Calculated properties

| Compound | Symmetry | Case | observed | Method | Remark | Result |
|---|---|---|---|---|---|---|
| AgBC4N4 | P-43m | -2% uniaxial strain along [001] | - | LDA | - | elastic strain energy 0.200 meV atom⁻¹; σ_uniaxial (tensile > 0) -0.175 GPa |
| monoclinic hafnium oxide | #14 | (010) biaxial strain, ε = -1% | unstrained HfO2 (monoclinic, P21/c): thermal conductivity 1.14 W/(m K) | r2SCAN | - | frequency of the lowest Γ-point optical mode (negative values denote imaginary frequencies) 133.4 cm^-1; lattice thermal conductivity (κ_xx + κ_yy + κ_zz)/3 at 300 K 14.27 W/m-K; average κ_L at 300 K (isotopically pure) 14.33 W/m-K |
| Nb2Se3 | #11 | - | - | HLE17 | - | near-Fermi-level density of states (DOS, window half-width ≈ 0.2 eV) 0.461 states/eV per atom |
| VCu7 | #225 | - | - | r2SCAN | - | near-Fermi-level density of states (DOS, window half-width ≈ 0.2 eV) 0.435 states/eV per atom; spin polarisation near the Fermi level -3.11 %; maximum atom-resolved spin moment 2.285 Bohr magnetons |
| Bi3O4Br | P4/mmm | - | - | BEEF-vdW | - | reciprocal of the direction-averaged inverse hole effective mass 3.108 m_0; Voigt–Reuss–Hill shear modulus 29.44 GPa; VRH-averaged elastic modulus E 75.71 GPa; elastic constant C11 130.6 GPa; elastic constant C12 70.56 GPa |
| Lu5N4 | #166 | - | - | rVV10 | - | cell volume per atom 15.4 A^3/atom |
| ordered In0.6Al0.4P0.6As0.4 | #44 | - | - | HSE06 | doubtful: it includes the strain energy of another functional's geometry | ΔH_f -0.46 eV/atom |
| L12 ZrRh3 | Pm-3m | - | - | SCAN | - | near-Fermi-level density of states (DOS, window half-width ≈ 0.2 eV) 0.798 states/eV per atom; average band velocity magnitude at E_F 4.684 10⁵ m/s |
| In2Al2N3As | #5 | at the lattice parameters of In2Al2N3P | - | evGW@r2SCAN | - | calculated energy gap 0.94 eV |
| In3GaAl2As6 | #156 | - | - | r2SCAN | - | CBM effective mass 0.05 m_0 |
| ScAlN2 | C2/m | - | - | r2SCAN | - | volumetric mass density 3.584 g cm⁻³; average nearest-neighbor distance ⟨d_NN⟩ 1.968 Å; length of lattice vector a 10.58 Å; b-axis lattice constant 3.468 Å; c 6.183 Å; conventional-cell β 125.3 deg |
| Sr2LuPO6 | Fm-3m | started as R-3 | - | PBEsol | without LO-TO splitting | top zone-centre optical mode 834 cm^-1 |
| V2Co3 | I4/mmm | - | - | r2SCAN | - | near-Fermi-level density of states (DOS, window half-width ≈ 0.2 eV) 0.832 states/eV per atom; spin polarisation near the Fermi level -6.37 %; maximum atom-resolved spin moment 1.630 Bohr magnetons |
| ordered Cd0.2Mg0.6Zn0.2S0.4Te0.6 | #8 | (001) biaxial strain, ε = -2.4% | - | LDA | - | cell volume per atom 26.5 A^3/atom |
| SrGaB2S6 | #148 | - | - | rVV10 | doubtful: it includes the strain energy of another functional's geometry | ΔH_f -0.77 eV/atom |
| ordered Cd0.75Mg0.25Se0.5Te0.5 | #156 | - | - | LDA | - | CBM effective mass 0.08 m_0 |